Calculated properties

DFT-r2SCAN gives an O atom (bonded to 2 Ga and 1 Zn at 1.84 to 2.05 Å) in low-density a-InGaZnO4 (ρ = 5.53 g/cm³) (no defects, quench #4) (remark: such values missed their lab check; a learned potential made the glass) a ¹⁷O quadrupole coupling constant (C_Q) of 4.82 MHz and an asymmetry parameter η of the electric field gradient tensor of 0.35.